Computed values

| compound | symmetry | theory | shear modulus [GPa] | Young's modulus [GPa] |
|---|---|---|---|---|
| CrLaTeO₆ | P3̄1c, trigonal | r2SCAN+U | 60 | 158 |
| SnPbPoTe | R3m, rhombohedral | r2SCAN+rVV10 | 22 | 55 |
| GaInPt₂Ta₂ | P4̄m2, tetragonal | r2SCAN | 76 | 201 |
| Ga₈CaSr₂ | Immm, orthorhombic | r2SCAN | 36 | 87 |
| K₂GeH₂ | P1̄, triclinic | r2SCAN | 3 | 9 |
| Ga₂Be₅N₂S₅ | R3m, rhombohedral | r2SCAN | 80 | 197 |
| YZnSi | P-6m2 | r2SCAN | 72 | 171 |
| Mg6Ni5O12 | P31 | r2SCAN+U | 104 | 259 |